Calculated properties

diamond cubic Si [Fd-3m], In on Si's site next to interstitial Fe, charge 0, spin 3/2, about C2v symmetry, nucleus: Si with 4 Si at 2.35 to 2.36 Å, 5.95 Å from the atom with the most spin, mean of 2 alike | r2SCAN on HSE06 geometries (remark: the isotropic part lacks core polarization) | ²⁹Si isotropic hf coupling (A<sub>xx</sub> + A<sub>yy</sub> + A<sub>zz</sub>)/3: -5.08 MHz | A<sub>dip</sub>(²⁹Si) (A∥ = A<sub>iso</sub> + 2A_dip): -0.71 MHz
isolated Li atom on defective free-standing ML 1H-MoS<sub>2</sub> (one V_S, upper S sublayer), at the saddle point for penetration through the sheet | r2SCAN+rVV10 | ΔE<sub>def</sub>(sheet): 2.75 eV